At the r²SCAN level, zinc monosulfide in P63mc, #186 (wurtzite phase, under uniaxial tensile stress in the [0001] direction) shows an initial modulus of elasticity of 130 GPa.

At the r²SCAN level, titanium(IV) oxide in I41/amd, #141 (anatase, uniaxial-stress tensile loading along [001]) shows an initial modulus of elasticity of 122 GPa.

According to r²SCAN, boron monoarsenide in F-43m, #216 (tensile loading in the [210] direction, uniaxial stress state) has an initial modulus of elasticity of 296 GPa.